DFT results

Calculations on In4As3P (P-43m) with DFT (LDA) yield a heat of formation of -0.2 eV atom⁻¹.